Simulation summary

According to HSE06, monoclinic K10Na9Cl19 [C2/m] has a theoretical band gap of 6.36 eV. According to r2SCAN, MoTc3Al2B4 [Amm2] (wavelength: 633, thickness: 10) has a minimum plasma frequency over polarization directions of 2.50 eV, a reflectivity at 633 nm of 52 %, a plasmonic figure of merit −ε′/ε″ at 633 nm of 0.00, a perceptual lightness L* of 79, a redness (a*) of -2 and a CIELAB yellow-blue coordinate b* of -2. At the r2SCAN level, orthorhombic TaCoSi [Pnma] shows a mass density of 11.38 g/cm^3, an energy relative to competing phases of -121 meV/atom, an E_coh of 6.46 eV/atom and a total DOS at the Fermi energy of 0.22 per eV per atom. At the r2SCAN+rVV10 level, Na3PSe2S2 [Fmm2] shows a frequency of the lowest Γ-point optical mode of 77 1/cm, a highest phonon frequency at Γ with the non-analytical term correction of 570 1/cm and an average frequency of the IR-active modes of 103 1/cm.